First-principles data

Q: What does r²SCAN give for trigonal ordered Mg0.5Zn0.5WN2 [P-3m1]?
A: The main component Vzz of the EFG tensor at Mg is -1.21 ×10²¹ V/m², the asymmetry parameter of the electric field gradient at Mg is 0.00, the Mg NQCC (absolute value) is 5.84 MHz, the highest zero-field quadrupole resonance frequency of the Mg nuclei is 1.75 MHz, the main component Vzz of the EFG tensor at Zn is -3.52 ×10²¹ V/m² and the asymmetry parameter of the electric field gradient at Zn is 0.00.

Task: estimate the r²SCAN result for tetragonal Bi2Ni4Hf3Sb2 [I-42m].
Answer: main component Vzz of the EFG tensor at Ni -2.78 ×10²¹ V/m², asymmetry parameter of the electric field gradient at Ni 0.60, Ni NQCC (absolute value) 10.9 MHz, highest zero-field quadrupole resonance frequency of the Ni nuclei 5.76 MHz, main component Vzz of the EFG tensor at Bi -24.2 ×10²¹ V/m² and asymmetry parameter of the electric field gradient at Bi 0.32

Task: estimate the r²SCAN result for Co2Pt3 [I4/mmm].
Answer: main component Vzz of the EFG tensor at Co -5.81 ×10²¹ V/m², asymmetry parameter of the electric field gradient at Co 0.00, Co NQCC (absolute value) 59.0 MHz and highest zero-field quadrupole resonance frequency of the Co nuclei 12.6 MHz

Task: estimate the r²SCAN result for rhombohedral InAg2Sr4 [R-3m].
Answer: main component Vzz of the EFG tensor at Ag 0.19 ×10²¹ V/m², asymmetry parameter of the electric field gradient at Ag 0.00, main component Vzz of the EFG tensor at In 3.30 ×10²¹ V/m², asymmetry parameter of the electric field gradient at In 0.00, In NQCC (absolute value) 61.6 MHz and highest zero-field quadrupole resonance frequency of the In nuclei 10.3 MHz

Task: estimate the r²SCAN result for V2Ru5Rh [I4/mmm].
Answer: main component Vzz of the EFG tensor at V 0.94 ×10²¹ V/m², asymmetry parameter of the electric field gradient at V 0.43, V NQCC (absolute value) 1.18 MHz, highest zero-field quadrupole resonance frequency of the V nuclei 0.249 MHz, main component Vzz of the EFG tensor at Rh -1.88 ×10²¹ V/m² and asymmetry parameter of the electric field gradient at Rh 0.00

Task: estimate the r²SCAN result for Ca2PtGa7 [P-4m2].
Answer: main component Vzz of the EFG tensor at Ca -0.74 ×10²¹ V/m², asymmetry parameter of the electric field gradient at Ca 0.45, Ca NQCC (absolute value) 0.729 MHz and highest zero-field quadrupole resonance frequency of the Ca nuclei 0.153 MHz

Task: estimate the r²SCAN result for tetragonal RuCoSrSi2 [I-4m2].
Answer: main component Vzz of the EFG tensor at Sr -6.88 ×10²¹ V/m², asymmetry parameter of the electric field gradient at Sr 0.00, Sr NQCC (absolute value) 50.8 MHz, highest zero-field quadrupole resonance frequency of the Sr nuclei 8.46 MHz, main component Vzz of the EFG tensor at Co -1.30 ×10²¹ V/m² and asymmetry parameter of the electric field gradient at Co 0.00

Q: What does r²SCAN give for hexagonal AlBa3N3 [P63/m]?
A: The main component Vzz of the EFG tensor at Ba is 20.4 ×10²¹ V/m², the asymmetry parameter of the electric field gradient at Ba is 0.13, the Ba NQCC (absolute value) is 116 MHz, the highest zero-field quadrupole resonance frequency of the Ba nuclei is 58.4 MHz, the main component Vzz of the EFG tensor at Al is 7.01 ×10²¹ V/m² and the asymmetry parameter of the electric field gradient at Al is 0.00.